Calculated properties

tetragonal HfZr₃O₈ (I4/mmm) by r2SCAN -> cell volume per atom 11 Å³/atom
rhombohedral RuCo₃Si₈ (R3̄m), +1.2% [11̄00] uniaxial strain by PET-OMat-S (machine-learned potential) -> strain energy per atom 0.787 meV/atom, uniaxial stress σ (positive in tension) 1.508 GPa